Simulation summary

BiAsO4 (I41/a) by HSE06 -> magnetic moment 0.0 μB/atom
TbPS4 (I41/acd) by HSE06 (remark: 4f moments left out) -> magnetic moment 0.0 μB/atom